hexagonal La2O3, substitutional Gd impurity at the La site / HSE06 (remark: the carriers may be the host's own; a charge may not be stable; a further charge may be stable) / highest stable charge state: 2 e
Si, Al substitutional / r²SCAN with HSE06 band edges (remark: this method missed its lab check) / highest stable charge state: 0.00 e / lowest stable defect charge state: -1 e
α-MoTe2, substitutional Sn impurity at the Te site / DD-RSH-CAM / highest stable charge state: 0.00 e
alpha-quartz GeO2, substitutional Fe impurity at the Ge site / r²SCAN with HSE06 band edges (remark: a further charge may be stable; the carriers may be the host's own; a charge may not be stable; this method missed its lab check) / highest stable charge state: 2 e
AlN, substitutional P impurity at the Al site / r²SCAN with HSE06 band edges / highest stable charge state: 2 e / lowest stable defect charge state: -2 e
tetragonal BaTiO3 [P4mm], Mo on Ba's site / r²SCAN with HSE06 band edges (remark: the perfect host is probably unstable at 0 K; a further charge may be stable) / highest stable charge state: 4 e / lowest stable defect charge state: 1 e
ZnInGaO4 [R3m], Ge on Ga's site / r²SCAN with HSE06 band edges (remark: a further charge may be stable; this method missed its lab check) / highest stable charge state: 1 e / lowest stable defect charge state: 0.00 e
2H-MoSe2 [P63/mmc, hexagonal], substitutional Cr impurity at the Mo site / HSE06 (remark: this method missed its lab check) / highest stable charge state: 0.00 e / lowest stable defect charge state: -1 e
rutile MgF2 [P42/mnm, tetragonal], interstitial As / DD-RSH-CAM (remark: a lower state may be missing; the carriers may be the host's own; a charge may not be stable; this method missed its lab check) / highest stable charge state: 5 e
F_Se in free-standing monolayer 2H-WSe2 / dielectric-dependent range-separated hybrid r²SCAN / most positive stable charge state: 1 e / lowest thermodynamically stable charge state: -1 e
trigonal Te [P3121], interstitial B / r²SCAN+rVV10 with HSE06 band edges (remark: a lower state may be missing; a further charge may be stable; this method missed its lab check) / highest stable charge state: 1 e / lowest stable defect charge state: -1 e
4H-SiC, substitutional Sb impurity at the Si site, substitutional site 2b, coordination number 4 with C ligands, mean bond length at the site 1.89 Å / HSE06 (remark: a further charge may be stable; this method missed its lab check) / highest stable charge state: 1 e / lowest stable defect charge state: 0.00 e
tetragonal PbTiO3, substitutional Ta impurity at the Pb site / r²SCAN with HSE06 band edges (remark: a further charge may be stable) / highest stable charge state: 3 e / lowest stable defect charge state: 1 e
rutile TiO2 [P42/mnm], C on Ti's site / HSE06 / highest stable charge state: 4 e / lowest stable defect charge state: 0.00 e
ferroelectric LiTaO3 [R3c, rhombohedral], substitutional N impurity at the O site / DD-RSH-CAM (remark: a further charge may be stable; this method missed its lab check) / highest stable charge state: 5 e / lowest stable defect charge state: -1 e
AlSb, substitutional Ni impurity at the Al site / HSE06 (remark: this method missed its lab check) / highest stable charge state: 0.00 e / lowest stable defect charge state: -2 e
ferroelectric orthorhombic HfO2, substitutional Y impurity at the Hf site / DD-RSH-CAM (remark: a further charge may be stable; this method missed its lab check) / highest stable charge state: 1 e / lowest stable defect charge state: -1 e
B-Ta2O5 [C2/c], Ir on Ta's site / HSE06 (remark: a charge may not be stable; the carriers may be the host's own) / highest stable charge state: 4 e
cubic SrTiO3 [Pm-3m, cubic], interstitial Cu / HSE06 (remark: a further charge may be stable; a lower state may be missing; this method missed its lab check) / highest stable charge state: 3 e / lowest stable defect charge state: 0.00 e
romarchite (SnO), substitutional Sc impurity at the Sn site / r²SCAN+rVV10 with HSE06 band edges (remark: a further charge may be stable; this method missed its lab check) / highest stable charge state: 1 e / lowest stable defect charge state: 0.00 e
ZrO2 [P42/nmc, tetragonal], substitutional B impurity at the Zr site / DD-RSH-CAM (remark: a further charge may be stable; this method missed its lab check) / highest stable charge state: 3 e / lowest stable defect charge state: -1 e
Cu2O [Pn-3m], Zn on Cu's site / HSE06 (remark: this method missed its lab check) / highest stable charge state: 1 e
diamond-cubic Ge [Fd-3m], Bi on Ge's site / r²SCAN with HSE06 band edges (remark: this method missed its lab check) / highest stable charge state: 1 e / lowest stable defect charge state: 0.00 e
GaSb, substitutional Ti impurity at the Ga site / DD-RSH-CAM (remark: this method missed its lab check) / highest stable charge state: 0.00 e / lowest stable defect charge state: -1 e